r2SCAN+U predicts that CeU4O10 [I4/mmm, #139] has a calculated fundamental gap including spin–orbit effects of 0.00 eV.